First-principles data

La3ZnAlS7 in P63 was studied in r2SCAN, where its incompressibility equals 59 GPa.